WZ GaN(0001) between (0001)-oriented rhenium plates with no voltage across them, 8 cation planes thick, hcp Re strained to fit the film, abrupt single-domain model, at the interface that the polarization points away from by r2SCAN+rVV10 (remark: not checked against measurements) -> interfacial N–Re contact density (N in the film, Re in the electrode) 22.8 per nm², d_min(N_film–Re_electrode) 2.15 Å, mean separation of film N and electrode Re atoms in contact across the interface 2.40 Å, interfacial Ga–Re contact density (Ga in the film, Re in the electrode) 22.8 per nm², d_min(Ga_film–Re_electrode) 2.81 Å, mean separation of film Ga and electrode Re atoms in contact across the interface 3.04 Å
a shorted capacitor of wurtzite AlN (0001) between Re(0001) electrodes, 8 cation planes thick, hcp Re strained to fit the film, abrupt single-domain model, at the interface that the polarization points away from by r2SCAN+rVV10 (remark: not checked against measurements) -> interfacial N–Re contact density (N in the film, Re in the electrode) 20.0 per nm², d_min(N_film–Re_electrode) 2.19 Å, mean separation of film N and electrode Re atoms in contact across the interface 2.38 Å, interfacial Al–Re contact density (Al in the film, Re in the electrode) 28.0 per nm², d_min(Al_film–Re_electrode) 2.79 Å, mean separation of film Al and electrode Re atoms in contact across the interface 3.05 Å